Calculated properties

crystal, case, functional, remark, quadrupole coupling C_Q of ⁶⁷Zn [MHz]
non-crystalline InGaZnO₄ formed by cooling at 3 kelvin per picosecond, "Zn atom (bonded to 4 O; 3.14 Å from the defect) at interstitial H (charge +1; as a hydroxyl; nearest metals Ga at 2.5 Å, Zn at 2.7 Å, Zn at 2.7 Å, In at 2.8 Å and Zn at 2.8 Å)", HSE06 on r2SCAN geometries, such values missed their lab check; a learned potential made the glass, -11.7